Simulation summary

Al(acac)I adsorbed on Al/Ni-terminated NiAl(110), acac: acetylacetonate; rev-vdW-DF2 (remark: some starts fell apart, so it may be short-lived); minimum bond length from adsorbed-species aluminum to surface nickel: 2.31 Å; shortest Al(adsorbate)–Al(surface) bond length: 3.17 Å; minimum bond length from adsorbed-species iodine to surface aluminum: 3.16 Å; d_max(C-C) within the adsorbate: 1.49 Å; longest intra-adsorbate Al-O bond length: 1.84 Å; internal C-O bond length of the adsorbate: 1.30 Å